First-principles data

With WC, we obtain for SnHgSe (P21/m, No. 11) (in the HgGeSe lattice) a density of states within about 0.2 eV of the Fermi energy of 0.237 states/eV per atom.
With MACE-MPA-0 (machine-learned potential), we obtain for ZnPd (Pmmn, No. 59) a shear modulus (VRH average) of 22.63 GPa, an aggregate Young's modulus Y (VRH) of 63.36 GPa, a polycrystalline Poisson's ratio ν (Hill average) of 0.400, an aggregate compressional wave velocity V_P of 3.764 km s⁻¹, a S-wave velocity of the polycrystalline material of 1.538 km s⁻¹ and a Debye temperature from elastic constants of 210.6 K.
Calculations on Cu3Ag5 (I4mm, No. 107) (under uniaxial strain of -3% in the [100] direction) with r²SCAN+SOC yield a density of states within about 0.2 eV of the Fermi energy of 0.252 states/eV per atom.
Calculations on Sc4RuCo3 (P4/mmm) with rMS-RPBEl yield a theoretical band gap of 0.00 eV.
With GGA-PBEsol, we obtain for Si2CN4 (Aea2, No. 41) (remark: doubtful) a hole effective mass (harmonic mean over directions) of 1.953 mₑ.
With SOGGA, we obtain for VMoPt14 (Imm2) a theoretical band gap of 0.00 eV.
Calculations on PICl6 (P-421m, No. 113) with DD-RSH-CAM yield a reflectivity at 589 nm of 7.997 %, a n(589 nm) of 1.788, a k at 589 nm of 0.000, a n(193 nm) of 2.595 and a k at 193 nm of 0.121.
With GGA-PBEsol, we obtain for Ga7P2As3Sb2 (Cm) (at 2 GPa) a cell volume per atom of 22.8 Å3/atom.